Computed values

Formula; Theory; Remark; Result
Sn on B's site beside O on N's site in free-standing monolayer h-BN; r2SCAN+rVV10; "depends on the cell's size; not checked against measurements"; formation energy when neutral (from α-Sn, O2 gas, α-B and N2 gas) 2.19 eV
isolated F adatom on a freestanding 2H-phase WS2 monolayer biaxially stretched by 2%; r2SCAN+rVV10; not checked against measurements; formation energy when neutral (from F2 gas) -0.48 eV
Sb on Se's site in free-standing monolayer GaSe; rev-vdW-DF2; "a lower bound, as the guest's own compounds aren't counted; not checked against measurements"; "formation energy when neutral (Ga-rich, with Sb from solid Sb) 1.10 eV; formation energy when neutral (Se-rich, with Sb from solid Sb) 2.16 eV"
an adatom of B on free-standing monolayer 2H-MoTe2; HSE06 hybrid DFT; "the same atoms are lower as another defect; not checked against measurements"; formation energy when neutral (from α-B) 3.44 eV
an adatom of Pt on free-standing monolayer 1T-SnSe2; HSE06 hybrid DFT; "the adatom has sunk in, nearly as a split interstitial; a hybrid suits the metal reservoir poorly; not checked against measurements"; formation energy when neutral (from fcc Pt) 0.27 eV
Te_S/V_S complex (vacancy on the opposite side of the layer) in free-standing monolayer 2H-MoS2; HSE06 hybrid DFT; "a lower bound, as the guest's own compounds aren't counted; not checked against measurements"; "formation energy when neutral (Mo-rich, with Te from solid Te) 1.21 eV; formation energy when neutral (S-rich, with Te from solid Te) 4.13 eV"
Ta_W defect in freestanding single-layer 2H-WSe2 at −2% biaxial strain; HSE06 hybrid DFT; "depends on the cell's size; not checked against measurements"; formation energy when neutral (from bcc Ta and bcc W) -0.54 eV
substitutional NO on the S site in freestanding single-layer 1T-SnS2; r2SCAN+rVV10; "a lower bound, as the guest's own compounds aren't counted; not checked against measurements"; "formation energy when neutral (Sn-rich, with N from N2 gas and O from O2 gas) -0.11 eV; formation energy when neutral (S-rich, with N from N2 gas and O from O2 gas) 0.58 eV"